- Bi2Sb2Te3S3 in Pm: r2SCAN+rVV10 (remark: doubtful: the gap is so narrow that the bands may be inverted) mh* (harmonic average over directions) 0.161 m₀
- MgZrN2 in I41/amd: GGA-PBEsol mh* (harmonic average over directions) 0.420 m₀, modulus of rigidity (Hill average) 139.8 GPa, VRH-averaged elastic modulus E 339.5 GPa, stiffness matrix element C11 417.4 GPa, stiffness matrix element C12 126.9 GPa